Simulation summary

tetragonal AuPtTaMg [P4mm, no. 99] by DFT (r2SCAN) => density of states within about 0.4 eV of the Fermi level 0.544 states/eV per atom
orthorhombic RhNb [Pmma, no. 51] by DFT (PBEsol) => density of states within about 0.4 eV of the Fermi level 0.886 states/eV per atom, shear modulus (Hill average) 81.21 GPa, Young's modulus (Hill average) 219.1 GPa, Poisson's ratio (Hill average) 0.349, longitudinal speed of sound in a polycrystal 5.748 km/s, transverse speed of sound in a polycrystal 2.768 km/s
orthorhombic Cu$_{12}$AgNiGe$_{2}$ [Imm2, no. 44], -3.6% biaxial strain in the (001) plane by N12 => density of states within about 0.4 eV of the Fermi level 0.319 states/eV per atom
MnPd5As [P4/mmm], -3% biaxial strain in the (001) plane by DFT (r2SCAN) (remark: not the ground state) => density of states within about 0.4 eV of the Fermi level 0.361 states/eV per atom, largest spin moment on one atom 4.203 μB